DFT results

At the r²SCAN+rVV10 level, Sn4SbP2 (R-3m) shows a N(EF) with SOC of 0.27 per eV per atom.
According to r2SCAN meta-GGA, yttrium zinc silicide (Y4ZnSi3) (Pmm2) has an Y 4d contribution to N(EF) in states per eV per Y atom of 0.75, a Zn 3d contribution to N(EF) in states per eV per Zn atom of 0.013 and a Si 3p contribution to N(EF) in states per eV per Si atom of 0.13.
According to r2SCAN meta-GGA, lanthanum gallium silicide (La3Ga2Si3) (Cmcm) has a calculated energy band gap of 0.00 eV.
According to HSE06 hybrid DFT, strontium aluminum tin sulfide (SrAl2SnS6) (C2/c) has a calculated energy band gap of 1.69 eV.